Calculated properties

HSE06-D3(BJ)//r2SCAN+rVV10 with a CCSD(T) cluster correction predicts that the etch step (*O)3Si(NH2) + HF(g) + NH3(g) → (*O)2SiF(NH2) + *OH + NH3(g) (HF breaking the Si-O back bond, with NH3 as the proton's relay) on α-cristobalite SiO2(101) with 4.9 NH2 per nm² (1.63 nm² slab model) (remark: not checked against measurements; a better way to the gas may need less; the surface is metastable, as it has a lower form) has a desorption energy of the gas-phase product of 0.32 eV.